- monoclinic ZrO2 (P21/c), (110) surface, 7.3 Å film: optPBE-vdW electron affinity 2.5 eV; vs measured: ZrO2 (phase not stated): electron affinity = 2.07 eV
- Rb2CaSn2Se4 (C2/m), (010) surface, 6.2 Å film: HSE06 hybrid DFT (remark: doubtful: the cell's symmetry or starting geometry may have kept it from a lower structure) electron affinity 2.6 eV